Calculated properties

crystal & system & method & remark & result \\
\hline
gaseous CN & name: cyano radical & binary-encounter-Bethe (BEB) theory on Hartree-Fock orbitals with an ωB97M-V threshold & not checked against measurements & electron-impact TICS at 15 eV 0.0876 Å² \\
gaseous CF2ClCF2Cl & name: 1,2-dichlorotetrafluoroethane & binary-encounter-Bethe (BEB) theory on G0W0 levels//ωB97X-D3(BJ) & not checked against measurements & electron-impact TICS at 15 eV 0.644 Å²; electron-impact TICS at 20 eV 2.78 Å²; electron-impact TICS at 30 eV 7.03 Å²; electron-impact TICS at 50 eV 11.5 Å²; electron-impact TICS at 70 eV 13.0 Å²; electron-impact TICS at 100 eV 13.5 Å² \\
gaseous CoOF2 & name: difluorooxocobalt & binary-encounter-Bethe (BEB) theory on Hartree-Fock orbitals with an ωB97M-V threshold & not checked against measurements; its ionization threshold is unsure & electron-impact TICS at 15 eV 0.0265 Å² \\